HSE06//r2SCAN+rVV10 gives the reaction H(surface) + HCl(g) → Cl(surface) + H2(g) on Cl-exchanged Si(110):H (one H per top Si atom) with 7.2 H per nm² converted to Cl (1.25 nm² surface cell) (remark: r2SCAN+rVV10 missed its lab check on metals) a mean reaction energy (from zero up to this coverage) of -0.47 eV and a mean reaction energy (from 4.8 per nm² up to this coverage) of -0.27 eV. RPBE//r2SCAN+rVV10 predicts that the reaction 1/2 F2(g) → F(surface) on initially bare Cu(111), after adsorbing 13.7 F per nm² (0.66 nm² cell) (remark: r2SCAN+rVV10 missed its lab check; a rebuilt layer, which a real surface needn't reach) has a mean reaction energy (from zero up to this coverage) of -2.28 eV and a mean reaction energy (from 9.1 per nm² up to this coverage) of -2.15 eV.